Simulation summary

According to DFT-PBEsol, Ba2YNbO6 [Fm-3m] (+1% uniaxial strain along [111], other dimensions held) (remark: doubtful) has a mean electron effective mass of 0.67 electron masses.
At the DFT-r2SCAN level, Lu₂Sc₆SbAs₇ [Imm2] (under uniaxial strain of -1% in the [010] direction) shows a calculated band gap of 0.0 eV.
At the DFT-r2SCAN level, MgHgZn2Se2S2 [Cm] shows a shear modulus (Hill average) of 22.03 GPa, a Young's modulus (Hill average) of 58.92 GPa, a Poisson's ratio (Hill average) of 0.337, a longitudinal speed of sound in a polycrystal of 4.190 km/s and a transverse speed of sound in a polycrystal of 2.076 km/s.
At the DFT-r2SCAN level, In₅Sn₂ [C2/m] (under uniaxial strain of +0.5% in the [100] direction) shows an energy relative to the unstrained cell of 0.049 meV/atom and a uniaxial stress, positive in tension of 0.258 GPa.